DFT results

According to PBEsol on rescaled r²SCAN geometries, an isolated 0.77 nm thick (100) slab of Ni1 Si1 (Pnma) (12 atomic layers, both faces Si-terminated and cut 0.87 Å above the next Ni layer, with 5.4 F atoms/nm² adsorbed in an ordered layer on the top face) has an electronic density of states D(EF) per atom of the conducting material of 0.487 states/(eV atom).

At the LDA on PBEsol geometries level, a-NbSi2 (melt-quenched) (remark: a learned potential made the glass) shows a density of states at the Fermi energy N(EF) of 0.46 states/(eV atom) and an energy above the P6222 crystal of 0.392 eV/atom.

At the LDA on PBEsol geometries level, O randomly substituted for N in N1 Ti1 (Fm-3m) (12.0 per 100 lattice sites, or 24% of the N sites) shows a DOS at EF of 0.45 states/(eV atom).

At the GGA-PBEsol level, antisite disorder in Al3Ta (I4/mmm) (D022 structure, long-range order parameter 0.75, where 1 is ordered and 0 random) shows a DOS at EF of 0.36 states/(eV atom) and an energy per atom relative to the perfect crystal of 0.122 eV atom⁻¹.

According to GGA-PBEsol, randomly placed Cl atoms on N sites in TaN (Fm-3m) (2.9 per 100 lattice sites, or 6% of the N sites) (remark: the perfect host distorts too) has a DOS at EF of 0.33 states/(eV atom).

At the LDA on PBEsol geometries level, C randomly substituted for Si in Ni1 Si2 (Fm-3m) (5.8 per 100 lattice sites, or 9% of the Si sites) (remark: many defects may have changed form on relaxing) shows a DOS at EF of 0.28 states/(eV atom).

At the GGA-PBEsol level, Si randomly substituted for Ti in C1 Ti1 (Fm-3m) (5.8 per 100 lattice sites, or 12% of the Ti sites) shows a DOS at EF of 0.15 states/(eV atom).

According to r²SCAN on PBEsol geometries, Si randomly substituted for Ta in Ta (Im-3m) (3.0 per 100 lattice sites) has a DOS at EF of 1.1 states/(eV atom).

According to PBEsol + non-self-consistent spin-orbit coupling on rescaled r²SCAN geometries, an isolated 0.67 nm thick (110) slab of W (Im-3m) (3 atomic layers) has a DOS at EF of 0.956 states/(eV atom).

According to r2SCAN meta-GGA, an unsupported Ø 0.73 nm nanowire with [110] axial orientation, made of Au (Fm-3m) (7 atoms per repeat) has a DOS at EF of 0.257 states/(eV atom).

According to GGA-PBEsol, a random distribution of titanium vacancies in Si2 Ti1 (Cmcm) (6.1 per 100 lattice sites, or 18% of the Ti sites) has a DOS at EF of 0.33 states/(eV atom).

At the GGA-PBEsol level, B atoms dispersed at random in the lattice interstices of Cu (Fm-3m) (2.9 per 100 lattice sites) shows a DOS at EF of 0.30 states/(eV atom).

According to r2SCAN meta-GGA, a free-standing 1.53 nm thick (111) film of CoSi2 (Fm-3m) (15 atomic layers, both faces Si-terminated and cut 0.77 Å above the next Co layer) has a DOS at EF of 0.456 states/(eV atom).

According to r2SCAN meta-GGA, a free-standing 1.12 nm thick (111) film of RuAl (Pm-3m) (13 atomic layers, both faces Al-terminated, with 6.5 N atoms/nm² adsorbed in an ordered layer on the top face) (remark: the adsorbed layer is unstable against desorbing as molecules) has an electronic density of states D(EF) per atom of the conducting material of 0.745 states/(eV atom).

At the PBEsol on rescaled r²SCAN geometries level, an isolated 1.78 nm thick (111) slab of Ir (Fm-3m) (8 atomic layers, with 7.8 F atoms/nm² adsorbed in an ordered layer on the top face) shows an electronic density of states D(EF) per atom of the conducting material of 0.881 states/(eV atom).

According to PBEsol on rescaled r²SCAN geometries, an isolated 0.67 nm thick (110) slab of Rh (Fm-3m) (5 atomic layers, with 9.8 H atoms/nm² adsorbed in an ordered layer on the top face) (remark: functionals differ widely on its moments) has an electronic density of states D(EF) per atom of the conducting material of 1.40 states/(eV atom).

According to RPBE on rescaled r²SCAN geometries, an isolated 0.69 nm thick (111) slab of Al1 Ti1 (P4/mmm) (indices of the four-atom cell, 3 atomic layers) (remark: functionals differ widely on its moments) has a DOS at EF of 0.952 states/(eV atom).

According to GGA-PBEsol, B atoms dispersed at random in the lattice interstices of Al (Fm-3m) (12.0 per 100 lattice sites) has a DOS at EF of 0.39 states/(eV atom).

At the PBEsol on rescaled r²SCAN geometries level, an unsupported Ø 0.86 nm nanowire with [10-10] axial orientation, made of Ru (P6_3/mmc) (20 atoms per repeat) (remark: functionals differ widely on its moments) shows a DOS at EF of 1.61 states/(eV atom).

According to r2SCAN meta-GGA, an isolated 0.68 nm thick (110) slab of Si2 W1 (I4/mmm) (3 atomic layers, with 5.6 H atoms/nm² adsorbed in an ordered layer on the top face) has an electronic density of states D(EF) per atom of the conducting material of 0.628 states/(eV atom).

According to r²SCAN on PBEsol geometries, C randomly substituted for N in Hf1 N1 (Fm-3m) (12.0 per 100 lattice sites, or 24% of the N sites) has a DOS at EF of 0.25 states/(eV atom).

At the LDA on PBEsol geometries level, randomly placed Si vacancies in RuSi (Pm-3m) (6.1 per 100 lattice sites, or 12% of the Si sites) shows a DOS at EF of 0.46 states/(eV atom).

According to r2SCAN meta-GGA, an isolated 0.67 nm thick (110) slab of Mo (Im-3m) (3 atomic layers, with 7.1 N atoms/nm² adsorbed in an ordered layer on the top face) has an electronic density of states D(EF) per atom of the conducting material of 0.630 states/(eV atom).

According to PBEsol on rescaled r²SCAN geometries, an unsupported Ø 1.91 nm nanowire with [001] axial orientation, made of Al2 Cu1 (I4/mcm) (96 atoms per repeat, as Al64Cu32) has a DOS at EF of 0.389 states/(eV atom).